Compound & System & Theory & Remark & one third of the trace of the ¹⁰¹Ru hyperfine tensor [MHz] & Dipolar hyperfine coupling T of ruthenium-101 (A∥ = a_iso + 2T) [MHz] \\
\hline
corundum (alumina) & ruthenium-on-aluminum substitution, charge -2, spin 1/2, about C1 symmetry, nucleus: Ru with 6 O at 2.10 to 2.30 Å, part of the defect and with the most spin & PBEsol on HSE06 geometries & transition-metal guests' couplings missed their lab check; this charge is never the stable one; the orbital term is left out, and may be large & 12.1 & -34.0 \\